Simulation summary

[PET-MAD-S 1.6 (machine-learned potential)] TlCu3Se2 [No. 12], +3% (001) biaxial strain, out-of-plane dimension fixed: energy relative to the unstrained cell = 9.478 meV/atom, mean in-plane stress, positive in tension = 2.297 GPa
[SevenNet-l3i5+D3(BJ) (machine-learned potential)] β-InSe, (0001)-plane biaxial strain: -2%: energy relative to the unstrained cell = 6.407 meV/atom, mean in-plane stress, positive in tension = -1.777 GPa
[r2SCAN0] MoGe2 [P6222], +0.75% biaxial strain in the (0001) plane: energy relative to the unstrained cell = 1.867 meV/atom, mean in-plane stress, positive in tension = 2.683 GPa
[PET-OMAD-S (machine-learned potential)] sigma-Ta2Al [P42/mnm], +2.4% biaxial strain in the (110) plane: energy relative to the unstrained cell = 18.58 meV/atom, mean in-plane stress, positive in tension = 7.111 GPa
[Stillinger-Weber (force field)] Cd7STe6 [No. 160], (0001)-plane biaxial strain: -0.5%: energy relative to the unstrained cell = 0.463 meV/atom, mean in-plane stress, positive in tension = -0.409 GPa
[GFN1-xTB (tight binding)] CV2 [P-3m1], +2.4% uniaxial strain along [0001], other dimensions held: energy relative to the unstrained cell = 6.701 meV/atom, uniaxial stress, positive in tension = 4.750 GPa
[EAM (force field)] MoNi7 [No. 187], +1% (0001) biaxial strain, out-of-plane dimension fixed: energy relative to the unstrained cell = 2.821 meV/atom, mean in-plane stress, positive in tension = 3.797 GPa
[PBEsol] In6GaN7 [R3], -1.2% uniaxial strain along [1-100]: energy relative to the unstrained cell = 1.084 meV/atom, uniaxial stress, positive in tension = -1.884 GPa
[r2SCAN-L] In2Ga2AsSb3 [No. 166], uniaxial strain ∥ [0001]: -2.25%, transverse dimensions constant: energy relative to the unstrained cell = 4.260 meV/atom, uniaxial stress, positive in tension = -1.816 GPa
[PET-MAD-S 1.6+D3(BJ) (machine-learned potential)] NaTaI6 [No. 12], (010)-plane biaxial strain: +1%: energy relative to the unstrained cell = 0.767 meV/atom, mean in-plane stress, positive in tension = 0.313 GPa
[PBEsol] Ta7Mo [No. 139], (001)-plane biaxial strain: +1.5% (remark: doubtful): energy relative to the unstrained cell = 6.391 meV/atom
[r2SCAN+rVV10] Nb2SnReSe8 [No. 8], uniaxial strain ∥ [010]: +2.25%, transverse dimensions constant: energy relative to the unstrained cell = 4.391 meV/atom, uniaxial stress, positive in tension = 2.770 GPa